crystal	symmetry	system	method	remark	result
Na2MoO2S2	C2/c	-	HISS	doubtful: it relaxed to a cell whose proportions differ from the given one's by over 8%	lowest zone-center optical phonon frequency (negative if imaginary) 48.77 cm⁻¹
ScIn2N3	P-3m1	-	SevenNet-0 (machine-learned potential)	-	lowest zone-center optical phonon frequency (negative if imaginary) 93.16 cm⁻¹
Ba2LaNbO6	I4/m	+1.6% strain along [100], no Poisson relaxation	PET-OMAD-S (machine-learned potential)	-	lowest zone-center optical phonon frequency (negative if imaginary) -81.19 cm⁻¹
LaYO2H2	P-4m2	-	GGA-PBEsol	-	lowest zone-center optical phonon frequency (negative if imaginary) 97.02 cm⁻¹; average ε∞ 4.997; n∞ (orientational average) 2.235; refractive index difference ne − no 0.008